DFT results

La2PdIrIn4 in Amm2 / optB88-vdW / volume 24.0 Å³/atom
Ti2CuAl in P4/mmm / r2SCAN+rVV10 / volume 14.8 Å³/atom